DFT results

Compound; Symmetry; System; Theory; Remark; Result
borophosphosilicate glass with three B and two P to 14 Si (modelled as Si28B6P4O75); -; one Ne atom, at one cell's bottleneck, in a ring of 7 Si, 1 B, 3 P and 11 O atoms, centred 2.42 Å from the nearest atom of the undisturbed glass, closest contact Ne to O 2.53 Å; r2SCAN+rVV10; "not checked against measurements; the glass is a bond-switching model"; "permeation barrier (highest point on the lowest-barrier path through the glass, relative to the free gas) 0.12 eV; diffusion activation energy ED (maximum along the most favourable pathway through the glass, measured from the most stable site) 0.29 eV; ΔZPE (permeation barrier) 0.02 eV"
the gas-phase dissociation ReOF2 → ReOF + F; -; -; CCSD(T)//ωB97X-D3(BJ); "not checked against measurements; some of this molecule's thresholds have a large triples correction"; BDE(0 K) 5.41 eV
CH adsorbed on CoSi2(110) exposing both Co and Si atoms; -; -; RPBE//rev-vdW-DF2; the same calculation in rev-vdW-DF2 missed its lab check; formation energy w.r.t. CH4(g) + H2(g) 1.36 eV
SiHF⁻ formation by gas-phase elimination of atomic H from SiH2F⁻; -; -; ωB97M-V//ωB97X-D3(BJ); not checked against measurements; D(0 K) 3.24 eV
La-doped m-ZrO2 (P21/c), 6.25 cat% La, with 1.56% compensating O vacancies; -; -3% biaxial strain relative to the polar phase's (111) plane, lowest-energy orientation for this phase, one Zr30La2O63 SQS cell; r2SCAN+rVV10; -; "mean Born effective charge on La atoms 4.35 e; mean Born effective charge on Zr atoms 5.30 e; mean Born effective charge on O atoms -2.66 e"
adsorbed Al(CH3)2Cl on Al-terminated Al3Ta(110); -; -; rev-vdW-DF2; this method missed its lab check; "adsorption energy (negative values indicate binding) -1.51 eV; formation energy ΔEf with respect to solid aluminum and gaseous CH4, HCl and H2 -1.37 eV"
amorphous multicomponent oxide with In, Ga and Zn cations in a mole ratio of 3:1:2; -; "In atom (bonded to 5 O; 3.13 Å from the defect) at an O vacancy (charge +2; the missing O was bonded to 1 In, 1 Ga and 2 Zn; nearest metals Zn at 2.6 Å, Zn at 2.9 Å, Ga at 3.1 Å, In at 3.1 Å and In at 3.4 Å)"; HSE06 on r2SCAN geometries; "such values missed their lab check, which had only other elements; a learned potential made the glass; includes a lasting rearrangement of the glass"; ¹¹⁵In NQCC (C_Q) 365 MHz
metallic rhodium; Fm-3m; isolated 1.1 nm thick (111) slab, 5 atomic layers thick, top surface covered by an ordered fluorine overlayer at 8 atoms nm⁻², T = 300 K, current ∥ [1-21]; RPBE on rescaled r2SCAN geometries; not checked against measurements; "ballistic conductance per unit width G/W 20.9 G₀/nm; ballistic Landauer conductance per cross-sectional area G/A 1.45 ×10¹⁵ S/m²; specific ballistic conductance (G/A) divided by its bulk value 0.644; relative conductivity σ/σ_bulk (constant-τ approximation, same τ for both) 0.484"